formula  symmetry  theory  modulus of elasticity in shear [GPa]  Young modulus [GPa]  lateral contraction ratio ν  ρ_calc [g/cm³]  bulk modulus (K) [GPa]  A^U
BaLa4Te5  C2/m  r2SCAN+rVV10  25.3  65.6  0.30  6.28  53.6  3.9
BaMo2O5(SeO3)2  Cmc21  r2SCAN  27.8  71.0  0.28  4.43  47.8  0.79